Compound	Space group	Case	Method	Result
InGaZnO4	P2/m	P replacing O, Ga and Zn arranged in rows, -1 charge state, oxygen site surrounded by 1 Zn at 1.98 Å and 3 In at 2.15–2.17 Å	DFT (r2SCAN)	Bader charge of Zn (one atom 2.2 Å from the defect's centre) 1.15 e; Bader charge of In (mean over 3 atoms 2.4 Å from the defect's centre) 1.69 e; Bader charge of O (one atom 3.0 Å from the defect's centre) -1.30 e; Bader charge of O (mean over 3 atoms 3.1 Å from the defect's centre) -1.30 e; Bader charge of O (mean over 2 atoms 3.2 Å from the defect's centre) -1.31 e; Bader charge of O (mean over 5 atoms 3.4 Å from the defect's centre) -1.30 e
wurtzite ZnO	P6_3mc	Si replacing Zn paired with Cu replacing Zn, q = +1	DFT (r2SCAN)	Bader charge of Zn (mean over 2 atoms 4.1 Å from the defect's centre) 1.27 e; Bader charge of Zn (mean over 2 atoms 4.4 Å from the defect's centre) 1.28 e; Bader charge of Zn (mean over 2 atoms 4.5 Å from the defect's centre) 1.28 e; Bader charge of Zn (one atom 4.7 Å from the defect's centre) 1.27 e